Relaxed structures from a DFT study of a Ga vacancy near the interface of pseudomorphic Al0.5Ga0.5N on GaN(0001)

They can include metastable forms and reference structures, such as a clean host or a free molecule. Learned potentials proposed many of the starting structures, and made any amorphous part.

A periodic cell (Al80Ga239N320, charge -1, net moment 2 μB), relaxed in HSE06:
639
Lattice="12.7344 11.0283 0 -12.7344 11.0283 0 0 0 25.6158" pbc="T T T"
N 0.002 1.841 0.717
N -4.776 4.595 0.681
N -1.592 4.599 0.72
N 1.59 4.599 0.668
N 4.779 4.598 0.717
N -6.368 7.351 0.679
N -3.181 7.355 0.725
N -0.002 7.353 0.679
N 3.186 7.355 0.723
N 6.365 7.352 0.68
N -11.14 10.11 0.717
N -7.957 10.107 0.668
N -4.773 10.112 0.723
N -1.593 10.11 0.681
N 1.594 10.112 0.726
N 4.773 10.11 0.681
N 7.96 10.111 0.725
N 11.137 10.107 0.672
N -9.55 12.867 0.667
N -6.364 12.869 0.717
N -3.186 12.866 0.68
N 0.002 12.869 0.727
N 3.182 12.867 0.682
N 6.369 12.868 0.726
N 9.547 12.867 0.676
N -4.779 15.622 0.68
N -1.591 15.625 0.726
N 1.59 15.624 0.682
N 4.778 15.625 0.726
N -3.183 18.382 0.725
N -0.002 18.378 0.677
N 3.186 18.379 0.72
Ga -3.186 3.674 1.336
Ga 0.008 3.686 1.337
Ga 3.179 3.675 1.332
Ga -4.78 6.432 1.336
Ga -1.586 6.437 1.349
Ga 1.588 6.43 1.335
Ga -9.539 9.194 1.337
Ga -6.372 9.19 1.335
Ga -3.179 9.195 1.349
Ga -0.005 9.188 1.336
Ga 3.189 9.193 1.35
Ga 6.362 9.187 1.336
Ga 9.555 9.193 1.349
Ga -7.963 11.945 1.332
Ga -1.598 11.946 1.337
Ga 4.771 11.945 1.336
Ga 11.137 11.943 1.324
Ga -11.13 11.955 1.336
Ga 1.596 11.951 1.35
Ga 7.965 11.951 1.349
Ga -3.191 14.702 1.337
Ga 3.179 14.704 1.337
Ga 6.374 14.709 1.35
Ga -4.782 17.457 1.337
Ga -1.587 17.465 1.349
Ga 1.587 17.462 1.336
Ga 4.781 17.466 1.349
Ga -0.007 20.216 1.324
Ga 4.78 6.433 1.351
Ga -4.774 11.952 1.351
Ga -6.366 14.706 1.352
Ga 0.004 14.709 1.35
N -3.181 3.674 3.297
N 0.005 3.685 3.285
N 3.178 3.684 3.272
N -4.775 6.432 3.296
N -1.588 6.435 3.303
N 1.59 6.436 3.293
N 4.777 6.435 3.302
N -9.541 9.191 3.285
N -6.366 9.188 3.293
N -3.18 9.192 3.303
N -0.001 9.191 3.296
N 3.186 9.194 3.304
N 6.365 9.191 3.296
N 9.552 9.191 3.304
N -7.955 11.939 3.272
N -4.773 11.949 3.302
N -1.593 11.948 3.296
N 4.774 11.949 3.296
N 7.962 11.95 3.304
N 11.139 11.942 3.28
N -11.134 11.953 3.288
N 1.594 11.951 3.304
N -6.37 14.704 3.303
N -3.187 14.704 3.296
N 0.002 14.708 3.305
N 3.182 14.706 3.297
N 6.371 14.707 3.305
N -4.779 17.46 3.296
N -1.59 17.464 3.304
N 1.59 17.465 3.297
N 4.778 17.464 3.304
N -0.007 20.218 3.28
Ga 0.016 1.835 3.885
Ga -4.77 4.596 3.938
Ga -1.584 4.593 3.935
Ga 1.6 4.593 3.935
Ga 4.764 4.588 3.944
Ga -6.365 7.356 3.938
Ga -3.182 7.353 3.933
Ga 0.004 7.353 3.938
Ga 3.184 7.351 3.933
Ga 6.365 7.351 3.938
Ga -11.138 10.125 3.884
Ga -7.957 10.118 3.935
Ga -4.777 10.112 3.933
Ga -1.59 10.111 3.937
Ga 1.591 10.11 3.933
Ga 4.776 10.111 3.937
Ga 7.958 10.109 3.933
Ga 11.145 10.111 3.932
Ga -6.38 12.861 3.944
Ga -3.186 12.867 3.938
Ga -0.001 12.868 3.934
Ga 3.185 12.869 3.937
Ga 6.368 12.867 3.933
Ga 9.558 12.865 3.937
Ga -4.782 15.62 3.939
Ga -1.596 15.624 3.933
Ga 1.592 15.629 3.938
Ga 4.776 15.626 3.933
Ga -3.187 18.379 3.934
Ga 0 18.388 3.937
Ga 3.185 18.389 3.935
Ga -9.538 12.874 3.981
N -0.219 1.96 5.801
N -11.147 9.858 5.801
N -9.454 12.922 5.838
N -4.772 4.595 5.895
N -1.592 4.604 5.894
N 1.598 4.607 5.889
N 4.78 4.62 5.895
N -6.363 7.352 5.895
N -3.183 7.354 5.892
N 0.003 7.356 5.895
N 3.185 7.361 5.891
N 6.37 7.361 5.894
N -7.946 10.109 5.889
N -4.768 10.108 5.891
N -1.588 10.111 5.894
N 1.592 10.113 5.892
N 4.775 10.114 5.894
N 7.956 10.112 5.893
N 11.132 10.104 5.893
N -6.344 12.859 5.895
N -3.175 12.865 5.894
N 0.002 12.868 5.892
N 3.183 12.87 5.894
N 6.363 12.868 5.892
N 9.54 12.865 5.895
N -4.776 15.623 5.894
N -1.594 15.62 5.892
N 1.592 15.627 5.895
N 4.777 15.622 5.892
N -3.188 18.378 5.893
N -0.009 18.373 5.896
N 3.191 18.375 5.894
Ga 3.18 3.625 6.516
Ga -3.177 3.677 6.53
Ga -4.773 6.435 6.528
Ga -1.591 6.44 6.529
Ga 1.601 6.433 6.528
Ga 4.776 6.434 6.528
Ga -6.363 9.198 6.528
Ga -3.183 9.192 6.527
Ga 0.002 9.191 6.528
Ga 3.183 9.192 6.527
Ga 6.365 9.192 6.529
Ga 9.539 9.184 6.531
Ga -4.775 11.949 6.528
Ga -1.589 11.949 6.528
Ga 1.591 11.949 6.527
Ga 4.773 11.95 6.528
Ga 7.95 11.947 6.531
Ga -8.006 11.97 6.516
Ga -6.383 14.696 6.518
Ga -3.189 14.701 6.526
Ga -0.001 14.706 6.527
Ga 3.184 14.708 6.528
Ga 6.369 14.705 6.528
Ga -4.782 17.457 6.527
Ga -1.6 17.454 6.53
Ga 1.593 17.468 6.529
Ga 4.781 17.46 6.529
Ga 0.026 3.713 6.555
Ga -9.506 9.194 6.555
Ga 11.114 11.918 6.563
Ga -0.041 20.209 6.563
N -3.185 3.677 8.487
N -0.004 3.681 8.496
N 3.182 3.679 8.484
N -4.776 6.434 8.486
N -1.594 6.435 8.489
N 1.591 6.434 8.487
N 4.775 6.437 8.49
N -9.549 9.185 8.496
N -6.367 9.19 8.487
N -3.184 9.191 8.488
N 0 9.191 8.486
N 3.182 9.192 8.488
N 6.365 9.192 8.487
N 9.546 9.188 8.491
N -7.957 11.945 8.484
N -4.774 11.946 8.49
N -1.591 11.947 8.486
N 1.591 11.948 8.488
N 4.773 11.949 8.486
N 7.953 11.948 8.49
N 11.127 11.943 8.498
N -6.369 14.704 8.484
N -3.185 14.703 8.485
N -0.002 14.704 8.488
N 3.183 14.705 8.486
N 6.366 14.704 8.488
N -4.778 17.461 8.486
N -1.596 17.457 8.49
N 1.59 17.461 8.487
N 4.775 17.459 8.489
N -0.013 20.208 8.498
N -11.166 11.934 8.621
Ga 0.027 1.816 9.108
Ga -4.774 4.597 9.118
Ga -1.591 4.593 9.124
Ga 1.6 4.586 9.118
Ga 4.764 4.586 9.112
Ga 3.182 7.349 9.12
Ga -6.368 7.356 9.118
Ga -3.185 7.352 9.121
Ga 0.002 7.35 9.117
Ga 6.365 7.351 9.118
Ga -11.149 10.144 9.108
Ga -7.963 10.122 9.118
Ga -4.78 10.11 9.12
Ga -1.592 10.11 9.117
Ga 1.589 10.108 9.12
Ga 4.774 10.11 9.118
Ga 7.955 10.109 9.123
Ga 11.143 10.11 9.134
Ga -9.597 12.84 9.068
Ga -6.382 12.862 9.111
Ga -3.187 12.865 9.117
Ga -0.003 12.866 9.121
Ga 3.183 12.868 9.118
Ga 6.363 12.866 9.123
Ga 9.549 12.868 9.125
Ga -4.782 15.62 9.114
Ga -1.598 15.62 9.121
Ga 1.591 15.625 9.118
Ga 4.774 15.624 9.121
Ga -3.188 18.377 9.122
Ga -0.001 18.379 9.125
Ga 3.181 18.384 9.124
N -0.029 1.848 11.104
N -4.776 4.597 11.077
N -1.601 4.599 11.085
N 1.591 4.598 11.08
N 4.773 4.598 11.08
N -6.366 7.352 11.077
N -3.189 7.352 11.083
N 0 7.355 11.077
N 3.179 7.353 11.082
N 6.368 7.355 11.077
N -11.149 10.08 11.103
N -7.958 10.108 11.08
N -4.779 10.107 11.082
N -1.591 10.111 11.076
N 1.587 10.109 11.082
N 4.775 10.111 11.077
N 7.953 10.108 11.085
N 11.139 10.108 11.088
N -9.537 12.875 11.082
N -6.367 12.864 11.08
N -3.181 12.866 11.077
N -0.004 12.864 11.082
N 3.183 12.867 11.076
N 6.36 12.864 11.083
N 9.543 12.868 11.082
N -4.775 15.624 11.075
N -1.597 15.619 11.083
N 1.592 15.622 11.077
N 4.772 15.619 11.083
N -3.189 18.377 11.084
N -0.003 18.373 11.082
N 3.181 18.372 11.085
Ga -3.187 3.675 11.719
Ga -0.002 3.675 11.709
Ga 3.181 3.667 11.71
Ga -4.78 6.433 11.717
Ga -1.592 6.435 11.707
Ga 1.588 6.428 11.716
Ga 4.775 6.431 11.704
Ga -9.553 9.19 11.709
Ga -6.374 9.191 11.716
Ga -3.185 9.192 11.706
Ga -0.004 9.188 11.717
Ga 3.183 9.19 11.707
Ga 6.362 9.188 11.718
Ga 9.55 9.19 11.71
Ga -11.143 11.947 11.657
Ga -4.778 11.949 11.703
Ga -1.596 11.946 11.717
Ga 1.591 11.948 11.707
Ga 4.77 11.946 11.719
Ga 7.957 11.948 11.71
Ga 11.137 11.95 11.724
Ga -7.969 11.951 11.71
Ga -6.371 14.703 11.701
Ga -3.19 14.701 11.716
Ga -0.001 14.705 11.707
Ga 3.179 14.703 11.718
Ga 6.368 14.705 11.707
Ga -4.781 17.458 11.716
Ga -1.594 17.459 11.709
Ga 1.588 17.46 11.719
Ga 4.776 17.462 11.707
Ga -0.001 20.214 11.724
N -11.115 11.964 13.648
N -3.217 3.659 13.689
N 0.028 3.699 13.669
N 3.152 3.663 13.688
N -4.807 6.415 13.687
N 1.56 6.419 13.687
N -1.563 6.453 13.664
N 4.804 6.452 13.662
N -9.518 9.204 13.669
N -6.397 9.171 13.687
N -3.154 9.208 13.663
N -0.032 9.174 13.687
N 3.212 9.209 13.663
N 6.334 9.173 13.687
N 9.576 9.206 13.667
N -7.987 11.927 13.688
N -1.623 11.93 13.687
N 4.742 11.93 13.687
N 11.104 11.927 13.695
N -4.745 11.965 13.662
N 1.621 11.965 13.663
N 7.985 11.965 13.666
N -6.338 14.722 13.661
N -3.216 14.686 13.686
N 0.029 14.721 13.663
N 3.152 14.686 13.687
N 6.396 14.721 13.664
N -4.808 17.443 13.686
N 1.56 17.442 13.689
N -1.565 17.477 13.665
N 4.805 17.477 13.664
N -0.037 20.196 13.695
Ga 0.005 1.837 14.266
Al -4.778 4.594 14.266
Ga -1.59 4.597 14.279
Al 1.59 4.595 14.264
Ga 4.774 4.595 14.275
Al -6.37 7.351 14.265
Ga -3.183 7.354 14.278
Al -0.002 7.352 14.265
Ga 3.185 7.353 14.277
Al 6.364 7.351 14.265
Ga -11.142 10.116 14.266
Al -7.961 10.109 14.264
Ga -4.775 10.111 14.277
Al -1.595 10.109 14.265
Ga 1.593 10.111 14.279
Al 4.772 10.109 14.266
Ga 7.959 10.11 14.28
Al 11.138 10.107 14.268
Al -9.557 12.863 14.251
Ga -6.368 12.867 14.275
Al -3.187 12.865 14.264
Ga 0.001 12.868 14.279
Al 3.18 12.866 14.267
Ga 6.367 12.868 14.28
Al 9.547 12.865 14.268
Al -4.78 15.621 14.264
Ga -1.592 15.623 14.279
Al 1.589 15.623 14.267
Ga 4.776 15.625 14.279
Ga -3.184 18.38 14.28
Al -0.004 18.379 14.268
Ga 3.185 18.382 14.279
N 0.027 1.855 16.234
N -4.81 4.577 16.164
N -1.566 4.613 16.24
N 1.558 4.579 16.163
N 4.804 4.613 16.237
N -6.401 7.333 16.163
N -0.034 7.335 16.163
N 6.334 7.334 16.163
N -3.157 7.37 16.238
N 3.211 7.37 16.238
N -11.115 10.125 16.234
N -7.991 10.09 16.163
N -4.747 10.126 16.238
N -1.625 10.091 16.163
N 1.619 10.127 16.238
N 4.741 10.091 16.164
N 7.985 10.126 16.24
N 11.107 10.089 16.166
N -9.585 12.847 16.156
N -3.217 12.847 16.162
N 3.15 12.847 16.164
N 9.515 12.849 16.166
N -6.339 12.883 16.237
N 0.028 12.883 16.239
N 6.393 12.883 16.24
N -4.808 15.605 16.162
N -1.564 15.639 16.239
N 1.558 15.603 16.164
N 4.802 15.639 16.239
N -3.157 18.396 16.24
N -0.034 18.359 16.165
N 3.211 18.395 16.24
Ga -3.194 3.671 16.805
Al 0.004 3.678 16.795
Ga 3.173 3.669 16.798
Ga -4.786 6.428 16.805
Al -1.588 6.437 16.8
Ga 1.582 6.428 16.803
Al 4.779 6.436 16.799
Al -9.548 9.194 16.795
Ga -6.378 9.186 16.803
Al -3.18 9.194 16.8
Ga -0.01 9.185 16.805
Al 3.187 9.193 16.8
Ga 6.356 9.185 16.805
Al 9.554 9.193 16.801
Ga -7.971 11.943 16.798
Ga -1.602 11.942 16.805
Ga 4.765 11.942 16.806
Ga 11.134 11.943 16.801
Al -11.139 11.95 16.792
Al -4.772 11.951 16.798
Al 1.596 11.95 16.801
Al 7.962 11.95 16.802
Al -6.364 14.707 16.797
Ga -3.194 14.699 16.804
Al 0.004 14.707 16.801
Ga 3.173 14.699 16.806
Al 6.371 14.708 16.802
Ga -4.786 17.456 16.804
Al -1.588 17.464 16.801
Ga 1.582 17.456 16.805
Al 4.779 17.464 16.801
Ga -0.009 20.214 16.8
N 0.033 3.696 18.692
N -1.559 6.454 18.695
N 4.809 6.454 18.694
N -9.518 9.21 18.692
N -3.15 9.21 18.695
N 3.217 9.211 18.696
N 9.583 9.21 18.697
N -11.109 11.967 18.69
N -4.741 11.967 18.694
N 1.625 11.968 18.697
N 7.991 11.967 18.697
N -6.333 14.725 18.693
N 0.033 14.724 18.696
N 6.4 14.724 18.697
N -1.559 17.48 18.696
N 4.809 17.481 18.696
N -3.217 3.659 18.765
N 3.151 3.658 18.76
N -4.807 6.415 18.765
N 1.559 6.417 18.764
N -6.399 9.172 18.764
N -0.032 9.173 18.765
N 6.334 9.172 18.765
N -7.991 11.929 18.76
N -1.624 11.93 18.765
N 4.742 11.93 18.766
N 11.11 11.929 18.763
N -3.216 14.686 18.764
N 3.151 14.686 18.766
N -4.808 17.443 18.764
N 1.559 17.442 18.765
N -0.033 20.2 18.763
Ga 0.008 1.843 19.328
Al -4.782 4.592 19.333
Ga -1.584 4.6 19.331
Al 1.585 4.592 19.328
Ga 4.782 4.6 19.329
Al -6.373 7.349 19.332
Al -0.006 7.35 19.331
Al 6.36 7.349 19.332
Ga -3.176 7.358 19.333
Ga 3.191 7.357 19.332
Ga -11.135 10.115 19.328
Al -7.966 10.107 19.328
Ga -4.768 10.115 19.332
Al -1.598 10.107 19.333
Ga 1.599 10.114 19.334
Al 4.769 10.106 19.333
Ga 7.966 10.114 19.333
Al 11.136 10.106 19.33
Al -9.557 12.863 19.326
Ga -6.36 12.871 19.329
Al -3.19 12.863 19.332
Ga 0.007 12.871 19.334
Al 3.177 12.863 19.334
Ga 6.374 12.872 19.334
Al 9.545 12.863 19.331
Al -4.782 15.62 19.331
Ga -1.585 15.628 19.334
Al 1.585 15.62 19.333
Ga 4.783 15.629 19.334
Ga -3.177 18.385 19.333
Al -0.007 18.378 19.331
Ga 3.191 18.386 19.331
N -4.812 4.576 21.225
N 1.556 4.576 21.221
N -6.402 7.332 21.224
N -0.036 7.334 21.224
N 6.332 7.333 21.224
N -7.994 10.089 21.221
N -1.627 10.09 21.225
N 4.74 10.09 21.226
N 11.107 10.089 21.223
N -9.586 12.847 21.219
N -3.218 12.847 21.224
N 3.148 12.847 21.227
N 9.515 12.847 21.224
N -4.81 15.604 21.224
N 1.556 15.603 21.226
N -0.036 18.36 21.224
N 0.03 1.856 21.29
N -1.562 4.614 21.292
N 4.806 4.614 21.29
N -3.154 7.371 21.294
N 3.214 7.371 21.293
N -11.113 10.127 21.29
N -4.745 10.128 21.293
N 1.622 10.128 21.295
N 7.988 10.127 21.295
N -6.336 12.885 21.29
N 0.03 12.884 21.296
N 6.397 12.885 21.296
N -1.562 15.641 21.295
N 4.805 15.641 21.296
N -3.154 18.398 21.294
N 3.214 18.398 21.293
Ga -3.194 3.671 21.861
Al 0.005 3.68 21.86
Ga 3.174 3.671 21.857
Ga -4.786 6.428 21.863
Al -1.587 6.437 21.863
Ga 1.582 6.428 21.86
Al 4.78 6.437 21.863
Al -9.546 9.194 21.86
Ga -6.377 9.185 21.86
Al -3.179 9.194 21.865
Ga -0.011 9.185 21.864
Al 3.188 9.194 21.865
Ga 6.357 9.185 21.864
Al 9.555 9.193 21.863
Ga -7.969 11.942 21.857
Ga -1.603 11.942 21.864
Ga 4.765 11.942 21.865
Ga 11.132 11.942 21.859
Al -11.137 11.951 21.859
Al -4.771 11.951 21.863
Al 1.597 11.951 21.866
Al 7.964 11.951 21.864
Al -6.362 14.708 21.861
Ga -3.195 14.699 21.864
Al 0.005 14.708 21.866
Ga 3.173 14.699 21.865
Al 6.372 14.708 21.866
Ga -4.786 17.456 21.863
Al -1.587 17.465 21.864
Ga 1.581 17.456 21.862
Al 4.781 17.465 21.864
Ga -0.01 20.213 21.86
N -3.218 3.658 23.819
N 0.035 3.698 23.754
N 3.15 3.659 23.813
N -4.809 6.414 23.822
N 1.558 6.417 23.817
N -1.556 6.456 23.758
N 4.811 6.455 23.756
N -9.515 9.21 23.754
N -6.399 9.171 23.817
N -3.148 9.212 23.759
N -0.034 9.172 23.822
N 3.219 9.212 23.76
N 6.333 9.172 23.822
N 9.584 9.21 23.757
N -7.991 11.928 23.813
N -1.626 11.929 23.822
N 4.741 11.929 23.823
N 11.108 11.929 23.817
N -11.107 11.968 23.752
N -4.739 11.968 23.756
N 1.627 11.969 23.761
N 7.993 11.968 23.759
N -6.331 14.726 23.754
N -3.218 14.685 23.822
N 0.035 14.726 23.761
N 3.15 14.686 23.823
N 6.403 14.726 23.761
N -4.81 17.442 23.821
N 1.558 17.442 23.819
N -1.558 17.482 23.759
N 4.812 17.482 23.758
N -0.034 20.199 23.817
Ga 0.006 1.843 24.383
Al -4.778 4.594 24.399
Ga -1.587 4.6 24.386
Al 1.589 4.595 24.391
Ga 4.782 4.599 24.386
Al -6.37 7.351 24.398
Ga -3.178 7.357 24.39
Al -0.003 7.351 24.397
Ga 3.189 7.356 24.389
Al 6.363 7.35 24.398
Ga -11.136 10.114 24.383
Al -7.961 10.108 24.391
Ga -4.77 10.114 24.389
Al -1.596 10.108 24.399
Ga 1.597 10.113 24.391
Al 4.772 10.108 24.399
Ga 7.964 10.113 24.39
Al 11.138 10.107 24.392
Al -9.553 12.866 24.39
Ga -6.362 12.871 24.386
Al -3.188 12.865 24.399
Ga 0.005 12.87 24.391
Al 3.18 12.865 24.4
Ga 6.373 12.87 24.391
Al 9.547 12.866 24.395
Al -4.781 15.621 24.399
Ga -1.588 15.627 24.391
Al 1.588 15.623 24.399
Ga 4.781 15.628 24.391
Ga -3.179 18.384 24.39
Al -0.004 18.378 24.395
Ga 3.189 18.384 24.386
